At the r²SCAN ΔSCF on HSE06 geometries level, an O atom (bonded to 1 Ga at 1.82 Å, 1 Zn at 1.98 Å and 1 In at 2.05 Å; 2.1 Å from the defect's centre; 1.8 Å into the amorphous InGaZnO4 from the interface) at a Ga vacancy with added H (charge -2; 1.1 Å into the amorphous InGaZnO4 from the interface) in a stack of a-SiO₂-coated a-InGaZnO₄ (model structure 2) (remark: atoms' shifts narrowly missed their lab check; one small model of the interface; includes a wider rearrangement of the stack; atoms move off their sites) shows a core-level O 1s binding-energy shift (relative to the same atom without the defect) of -1.56 eV.